RbHgF3(110)/ScF3(110)
functional: r²SCAN+rVV10
ideal work of separation (W_sep): 1.11 J/m²
minimum atom–atom distance between film and substrate: 2.01 Å
interfacial dipole energy: -2.69 eV

BaHCl(001)/Ba2ZnSb2(010)
functional: r²SCAN+rVV10
ideal work of separation (W_sep): 0.32 J/m²
minimum atom–atom distance between film and substrate: 3.21 Å
interfacial dipole energy: 0.12 eV

LiCl(001)/Cu(001) interface
functional: r²SCAN+rVV10
remark: this method failed a lab check: a work of adhesion's change between two substrates
separation work: 0.42 J/m²
metal–substrate work of adhesion Wa (not exceeding 2σ_metal): 0.42 J/m²
wetting angle: 142 °

Cr(110) on Ti2N(110) (anti-rutile structure)
functional: r²SCAN+rVV10
separation work: 3.29 J/m²
metal–substrate work of adhesion Wa (not exceeding 2σ_metal): 3.29 J/m²
wetting angle: 87 °
interlayer distance at the interface: 1.83 Å

Si-terminated W5Si3(110)/W(110) interface
functional: r²SCAN+rVV10
separation work: 4.36 J/m²
metal–substrate work of adhesion Wa (not exceeding 2σ_metal): 4.36 J/m²
wetting angle: 83 °
interlayer distance at the interface: 1.86 Å

GeSe(001)/KCl(110)
functional: r²SCAN+rVV10
ideal work of separation (W_sep): 0.18 J/m²
minimum atom–atom distance between film and substrate: 2.80 Å
interfacial dipole energy: 0.81 eV

ZnAl2Te4(100)/AlGaAs2(100) [zincblende (110)]
functional: r²SCAN+rVV10
ideal work of separation (W_sep): 0.29 J/m²
minimum atom–atom distance between film and substrate: 2.54 Å
interfacial dipole energy: 0.01 eV

F-43m GaAs(110) on P-4m2 InGaP2(100) [zincblende (110)], fit 3
functional: r²SCAN+rVV10
ideal work of adhesion: 1.03 J/m²
d_min across the interface: 2.34 Å
dipole at the interface: -0.19 eV

Pm-3m BaZrO3(100) on P4/nmm SnO(001)
functional: r²SCAN+rVV10
ideal work of separation (W_sep): 0.39 J/m²
minimum atom–atom distance between film and substrate: 3.40 Å
interfacial dipole energy: -0.08 eV

P42/mnm MgH2(110) on P-4m2 InGaAs2(100) [zincblende (110)]
functional: r²SCAN+rVV10
ideal work of separation (W_sep): 0.53 J/m²
minimum atom–atom distance between film and substrate: 1.63 Å
interfacial dipole energy: -0.17 eV

AlSb(111)B/MoSe2(0001)
functional: r²SCAN+rVV10
ideal work of separation (W_sep): 0.40 J/m²
minimum atom–atom distance between film and substrate: 2.51 Å
interfacial dipole energy: 0.36 eV

P63/mmc Pm(0001) on Cm ScAl3N4(010) [wurtzite (11-20)]
functional: r²SCAN+rVV10
remark: this method failed a lab check: work of separation
ideal work of separation (W_sep): 2.01 J/m²